Formula & Space group & System & Functional & Remark & Result \\
\hline
thortveitite (Sc2Si2O7) & - & biaxially strained by +3% in the (100) plane, cell otherwise fixed & DFT-r2SCAN & - & average nearest-neighbour interatomic distance 1.732 angstrom; shortest O nearest-neighbour distance 1.620 angstrom; maximum first-shell bond length around oxygen 1.654 angstrom \\
AgAuCuPSe4 & No. 82 & - & DFT-PBEsol & doubtful: the cell and its end members may not have kept one structure & Ag2CuPSe4–Au2CuPSe4 mixing energy (I-4 endmembers as reference) -0.723 meV per atom \\
intermetallic YPd & No. 63 & -1.2% [010] uniaxial strain & MEAM (force field) & - & E_strained − E_unstrained 1.936 meV per atom; uniaxial stress (+ tensile, − compressive) -2.403 GPa \\
TaZnAl2 & I-4m2 & - & mBEEF & - & calculated band-gap energy 0.00 eV \\